beta-OsP4, Si_P (site 4 of 6), 1 out of 36
functional: HSE
remark: doubtful: the cell isn't fully relaxed
calculated widest gap in the density of states around EF: 1.615 eV
calculated ε(lowest unoccupied) − ε(highest occupied): 0.000 eV
observed: undoped OsP4 (h, triclinic, P-1): band gap 0.6 eV (powder, 450 to 500 K, thermal gap, twice the resistivity activation energy, resistivity vs temperature)

cubic Ga3 Mg1 (Pm-3m), (111) surface, 11.9 Å slab
functional: PET-OMAD-S (machine-learned potential)
E_surf: 0.54 J/m^2

monoclinic ordered Mg0.5Zn0.5Se (Cm), neutral v_Se (next to 4 Zn), +0.8% biaxial strain in the (10-10) plane (cubic {211}), 32-atom supercell
functional: HISS+SOC
calculated widest gap in the density of states around EF: 2.446 eV
calculated ε(lowest unoccupied) − ε(highest occupied): 2.446 eV

ZrPd2Si2 (Cmc21), (010) surface, 22.4 Å film
functional: r2SCAN+D3(BJ)-ATM+SOC
near-Fermi-level density of states (DOS, window half-width ≈ 0.2 eV): 0.425 states/eV per atom

triclinic C3 Cu2 S3 (P-1)
functional: r2SCAN+rVV10
remark: doubtful: the average over energy may be far from the value at the Fermi level itself, and can even change the other way
near-Fermi-level density of states (DOS, window half-width ≈ 0.4 eV): 0.200 states/eV per atom

monoclinic C3 N4 Zr8 (C2/m)
functional: r2SCAN-L
near-Fermi-level density of states (DOS, window half-width ≈ 0.4 eV): 0.271 states/eV per atom

tetragonal Ga1 Pd2 Si1 Sr1 (P4/nmm), (100) surface, 6.4 Å slab
functional: HSE
calculated band-gap energy: 0.00 eV

monoclinic Au1 O1 (P21/c), (110) surface, 14.0 Å slab
functional: SCAN+rVV10
remark: doubtful
vacuum work function: 6.54 eV

monoclinic Hf2 S4 Te2 Zr1 (C2/m)
functional: rVV10
remark: without LO-TO splitting
top zone-centre optical mode: 299 cm^-1

triclinic Cd1 Hg7 S3 Te5 (P1)
functional: TM
calculated ε(lowest unoccupied) − ε(highest occupied): 0.000 eV

monoclinic C5 Ca4 Fe1 Ni2 (C2/m)
functional: GGA-PBEsol
remark: not the ground state
isotropic aggregate VP: 6.035 km s⁻¹
transverse elastic wave velocity in the polycrystal: 3.119 km s⁻¹
ΘD (elastic): 418.8 K

Sc2Br2Cl (C2/m), neutral Li interstitial, 30-atom cell
functional: HSE06+D3(BJ)
calculated widest gap in the density of states around EF: 0.992 eV
calculated ε(lowest unoccupied) − ε(highest occupied): 0.000 eV

tetragonal Al1 In1 Sc4 Si4 (P4/m)
functional: HSE
remark: doubtful: it includes the strain energy of another functional's geometry
Sc2AlSi2–Sc2InSi2 mixing energy (P4/mbm endmembers as reference): -2.687 meV atom⁻¹

orthorhombic N1 Sn1 Zr3 (Cmcm), O_N, 1 out of 6
functional: r²SCAN
a: 3.498 angstrom
b-axis length: 11.70 angstrom
lattice parameter c: 8.964 angstrom
average bond length at the dopant site (6 nearest neighbors): 2.323 angstrom
change in average atomic volume: -0.193 %

tetragonal ordered Zr0.5Ti0.5O2 (I41md), neutral v_O (next to 2 Ti and 1 Zr), 36 atoms per supercell
functional: r²SCAN
total spin moment per cell: 2 μ_B
highest spin magnetic moment among all atomic sites: 0.390 μ_B

monoclinic Ag1 C1 N1 O1 (P21/m), Re_Ag, 1 out of 8
functional: r2SCAN+rVV10
a: 3.254 angstrom
b-axis length: 6.072 angstrom
lattice parameter c: 5.825 angstrom
average bond length at the dopant site (2 nearest neighbors): 1.982 angstrom
change in average atomic volume: 2.437 %